Q: What does SOGGA give for Co substituting for Fe (10-fold site) in orthorhombic Fe<sub>6</sub>B<sub>2</sub>Si in Immm, No. 71 (substitution level 1/24)?
A: The electronic density of states near the Fermi level (within about 0.4 eV) is 0.914 states/eV per atom, the electron spin polarization in an energy window around E<sub>F</sub> is -32.21 %, the cell spin magnetic moment is 40.44 μ_B and the largest atomic spin magnetic moment is 2.098 μ_B.